Computed values

Br1 F6 N1 S2 (P1, No. 1)
functional: rev-vdW-DF2
calculated direct gap Eg^dir: 2.71 eV

Ba2 Br1 O3 Tl1 (P-6m2, No. 187)
functional: HSE
calculated direct gap Eg^dir: 3.39 eV

barium fluorogermanate (BaGeF6) (R-3m, No. 166)
functional: HSE
calculated direct gap Eg^dir: 8.63 eV

Ba1 Cr1 Rb2 Se4 (Fmm2, No. 42)
functional: r²SCAN
calculated direct gap Eg^dir: 1.18 eV